Si₀.₅Ge₀.₅(100)-(2×1) with one Cl per dimer atom, etch step (*Ge)2(*GeCl)SiCl + Cl(g) → (*Ge)(*GeCl)SiCl2 + *Ge• (Cl• breaking the Si-Ge back bond, from the Si side), one Si at the site coordinated before the step to Cl at 2.04 Å and Ge at 2.38, 2.39 and 2.46 Å, 1.22 nm² simulation cell by RPBE//r²SCAN+rVV10 (remark: r2SCAN+rVV10 missed its lab check on barriers; one random arrangement of the alloy; semilocal DFT tends to lower or remove radicals' barriers; the saddle may be that of another motion) -> intrinsic activation energy (relative to the adsorbed reactant) -0.01 eV
amorphous mixed oxide of indium, gallium and zinc in the atomic proportions 1:1:2, O atom (bonded to 1 In and 2 Zn; 2.81 Å from the defect) at interstitial H (charge -1; as H on metal; nearest metals Zn at 1.7 Å, Ga at 1.7 Å, Zn at 2.6 Å, Ga at 3.2 Å and In at 3.3 Å) by r2SCAN (remark: such values missed their lab check; a learned potential made the glass; usually not the lowest form at this charge; includes a lasting rearrangement of the glass) -> ¹⁷O quadrupolar coupling constant C_Q -2.20 MHz, quadrupolar asymmetry parameter η_Q 0.32
GaN with dual cation substitution by Li (4.17%) and Hf (8.33%) in the layered-hexagonal (h-BN-type) phase, layers held planar, stress-free, Ga₄₂Hf₄Li₂N₄₈ SQS supercell, one configuration by HSE06 on r²SCAN+rVV10 geometries (remark: not checked against measurements) -> ΔE vs. wurtzite (B4) 368.8 meV per formula unit
gas-phase ligand exchange MoCp2Cl2 + SiH3N(CH3)2 → Mo(N(CH3)2)Cp2Cl + SiH3Cl by ωB97M-V//ωB97X-D3(BJ) (remark: not checked against measurements) -> enthalpy of reaction at 298 K 55.8 kJ mol⁻¹, Δ_rG(100 °C, 1 bar) 68.5 kJ mol⁻¹, Δ_rG(200 °C, 1 bar) 71.7 kJ mol⁻¹, Δ_rG(300 °C, 1 bar) 74.9 kJ mol⁻¹, Δ_rG(400 °C, 1 bar) 78.0 kJ mol⁻¹
AlN(0001), with three F for every four top Al atoms, surface Al atom (bonded to F and 3 N; 1.8 Å below the adsorbate-free surface's top heavy atom) beside reacted ZnEt2 (split into C2H5Zn (on F) and C2H5 (on Al)), coverage 1.00 per nm² by r²SCAN ΔSCF on r²SCAN+rVV10 geometries (remark: its lab check passed, but had no case like this; the slab has an unscreened polarization field; the slab's own field lowers the top's lines by roughly 0.55 eV against the substrate's; its calibration, in a metal, may not carry over; other products may be lower) -> E_B(Al 2p3/2) (adsorbate-free surface E_vac = 0, calibrated to one experimental line) 80.01 eV
gallium(III) arsenide (GaAs), complex formed by the gallium vacancy and tellurium substituting for arsenic, charge -1, spin 1/2, about Cs symmetry, nucleus: Ga with 4 As at 2.44 to 2.49 Å, 5.95 Å from the atom with the most spin, mean of 2 alike by HSE06 (remark: sensitive to the k-mesh; the isotropic part lacks core polarization) -> A_iso(⁶⁹Ga) 30.5 MHz, ⁶⁹Ga anisotropic hyperfine parameter b (A∥ = a + 2b) 5.90 MHz
Hf at an Ti site in a-Ti₃₅Al₁₅N₅₀, site-averaged by RPBE on r²SCAN geometries (remark: not checked against measurements; a learned potential made the glass; some hops don't start from their lowest state; only 2 sites gave a value; sites were chosen for an easy hop of the host's atom) -> binding energy to a neighboring Ti vacancy (positive = attractive) 0.13 eV, activation energy of the vacancy hop relative to that of Ti itself (difference in barriers minus vacancy binding) -0.43 eV
diffusion of the N vacancy along the Σ5 (210)[001] symmetric tilt grain boundary in rock-salt TiN by RPBE (remark: not checked against measurements) -> point-defect segregation energy from bulk TiN (negative if exothermic) 0.00 eV
fluorinated monoclinic HfO2(-111), with 18.3 F per nm², after 4.6 exchanges per nm² of O for 2 F, one impact of a neutral 50 eV Ar atom, incident along the normal, on a line that passes 0.85 Å from F 2.1 Å below the top and 1.61 Å from Hf 2.9 Å below the top, slab at 0 K, depths below the host's highest atom, negative above it by r²SCAN molecular dynamics (remark: one trajectory, not a mean) -> r(projectile–nearest atom) at t = 25.7 fs 1.49 Å, r(projectile–nearest atom) at t = 26.7 fs 1.50 Å, r(projectile–nearest atom) at t = 48.5 fs 1.99 Å, r(projectile–nearest atom) at t = 89 fs 2.08 Å, r(projectile–nearest atom) at t = 202.4 fs 2.96 Å, r(projectile–nearest atom) at t = 274.3 fs 3.46 Å
O vacancy in amorphous In–W–O with a cation ratio In:W of 5:1, mean over sites, Fermi level at the conduction band minimum, against ½O₂ by DD-PBE0 (remark: a learned potential made the glass; not checked against measurements; single trapped electrons weren't searched, and may be lower in hybrids; at some sites another trap is over 1 eV lower) -> E_f (q = 0) 3.55 eV
amorphous In-Zn mixed oxide with a molar In-to-Zn ratio of 1:5, Zn atom (bonded to 4 O; 3.68 Å from the defect) at interstitial H (charge -1; as a hydroxyl; nearest metals Zn at 2.3 Å, Zn at 2.3 Å, Zn at 2.5 Å, Zn at 2.5 Å and In at 2.6 Å) by LAK on r²SCAN geometries (remark: such values missed their lab check; a learned potential made the glass; it may ionize in a larger cell; metals trap two of the electrons, and in HSE06 such forms are almost never as stable as charge +1) -> ⁶⁷Zn quadrupole coupling C_Q (eQV_zz/h) 19.0 MHz
reaction dmap* → CH3N(CH2)CH2CH(CH3)O* + H* on Al/Cu-terminated θ-CuAl2(101), dmap: 1-dimethylamino-2-propoxide by harmonic transition-state theory on RPBE//rev-vdW-DF2 (remark: the surface itself rearranges) -> log10 of the reverse rate coefficient in s⁻¹ per surface site at 300 °C, for unit coverages of the reacting species 1.9